r2SCAN+rVV10 predicts that a Pca2_1 HfO2 (100) slab in vacuum (6 cation layers) (polar c axis, 2 O replaced with F (2 F per O) on each face of a 25 Å² surface cell) (remark: not checked against measurements) has a polar displacement at the film center normalized to the bulk value (along the bulk polar direction) of 101 %, a magnitude of the in-plane cation–anion polar displacement at the film center of 0.289 Å and an out-of-plane polar displacement of cations relative to anions at the film centre (magnitude) of 0.000 Å.
r2SCAN+rVV10 predicts that a Pca2_1 ZrO2 (010) slab in vacuum (6 cation layers) (biaxially strained by -3%, bare surfaces, polar axis [001]) (remark: not checked against measurements) has a polar displacement at the film center normalized to the bulk value (along the bulk polar direction) of 76 %, a magnitude of the in-plane cation–anion polar displacement at the film center of 0.281 Å and an out-of-plane polar displacement of cations relative to anions at the film centre (magnitude) of 0.004 Å.
r2SCAN+rVV10 predicts that a Pca2_1 Hf0.5Zr0.5O2 (011) slab in vacuum (8 cation layers) (polar axis c, Hf and Zr in alternate planes, with 1 × (3 O replaced by 2 N) on each face per 37 Å² cell) (remark: not checked against measurements) has a polar displacement at the film center normalized to the bulk value (along the bulk polar direction) of 49 %, a magnitude of the in-plane cation–anion polar displacement at the film center of 0.189 Å and a surface-normal component of the polar displacement at mid-thickness (cations vs. anions, toward the positive face) of 0.020 Å.